| formula | case | theory | remark | minimum Au–Au distance within the cluster [Å] | shortest adsorbate–N(surface) distance [Å] | sum of the Bader charges of the cluster atoms [e] | net spin magnetisation of the cluster by Hirshfeld partitioning [Bohr magnetons] | E_adh, frozen free-cluster reference (positive = bound) [eV] |
|---|---|---|---|---|---|---|---|---|
| Au_2 supported on β-Si3N4 (10-10) with 4.5 NH2 per nm² and 4.5 NH per nm² | lowest-energy 3D or upright configuration | r2SCAN+rVV10 | may include a change of the surface itself | 2.49 | 2.12 | -0.24 | 0.0 | 2.10 |